Simulation summary

crystal & space group & theory & result \\
\hline
SrRh$_{4}$B & P6/mmm & r2SCAN & minimum Rh–B interatomic distance 2.14 Å; minimum Rh–Rh interatomic distance 2.67 Å; minimum Sr–Rh interatomic distance 3.10 Å \\
ScPd$_{5}$B & P4/mmm & r2SCAN & minimum Pd–B interatomic distance 2.32 Å; minimum Sc–Pd interatomic distance 2.70 Å \\
ScRhCu$_{4}$ & F$\bar{4}$3m & r2SCAN & minimum Cu–Cu interatomic distance 2.40 Å; minimum Rh–Cu interatomic distance 2.82 Å; minimum Sc–Cu interatomic distance 2.83 Å \\
LaRh$_{3}$Ge$_{2}$ & P6/mmm & r2SCAN & minimum Rh–Ge interatomic distance 2.49 Å; minimum La–Ge interatomic distance 3.28 Å \\
CaZr$_{5}$N$_{6}$ & C2/m & r2SCAN & minimum Zr–N interatomic distance 2.26 Å; minimum Ca–N interatomic distance 2.36 Å \\
CuNb(PO$_{4}$)$_{2}$ & P2$_{1}$/m & r2SCAN & minimum P–O interatomic distance 1.48 Å; minimum Cu–O interatomic distance 1.90 Å; minimum Nb–O interatomic distance 1.95 Å \\
Ni(UO2)2(PO4)2·12H2O & P-1 & r²SCAN+U+rVV10 & minimum H–O interatomic distance 0.97 Å; minimum P–O interatomic distance 1.54 Å; minimum U–O interatomic distance 1.78 Å; minimum Ni–O interatomic distance 2.05 Å \\
Rh$_{8}$PdPt$_{2}$ & C2/m & r2SCAN & minimum Rh–Rh interatomic distance 2.64 Å; minimum Rh–Pt interatomic distance 2.69 Å; minimum Rh–Pd interatomic distance 2.70 Å \\